Calculated properties

AgCrTi (space group P4/nmm) by DFT-r2SCAN → width of hyperbolic range 0.00 eV, mean interband ε2 from 800 to 2500 nm 46